DFT results

Task: estimate the r2SCAN meta-GGA result for Fe3 Ge2 Sn1 (P6/mmm) (under uniaxial strain of -1% in the [11-20] direction).
Answer: volume per atom 15.6 Å³/atom

Q: What does rev-vdW-DF2 give for Nb3 Pd1 (Cmmm)?
A: The volume per atom is 17.2 Å³/atom.

Q: What does HSE06 hybrid DFT give for ordered Sr0.5Ca0.5O2 (C2)?
A: The volume per atom is 14.0 Å³/atom.

Q: What does MACE-MPA-0 (machine-learned potential) give for Ba2 Cu1 Ge6 Pt1 (Amm2)?
A: The volume per atom is 22.2 Å³/atom.

Task: estimate the HSE06 hybrid DFT result for Cu1 Hf1 In1 Ni1 (F-43m) (ε_biax = -1% in the (001) plane).
Answer: volume per atom 15.6 Å³/atom

Q: What does DFT (PBEsol) give for ordered FrRb3Te0.5Se1.5 (Fmm2)?
A: The volume per atom is 46.2 Å³/atom.

Task: estimate the r2SCAN meta-GGA result for Au1 Cd1 Cu1 Ge1 S3 Te1 (P1) (P = 2 GPa).
Answer: volume per atom 22.3 Å³/atom

Q: What does PET-MAD-S 1.6 (machine-learned potential) give for Zr2PdAs3 (P-4m2)?
A: The volume per atom is 19.0 Å³/atom.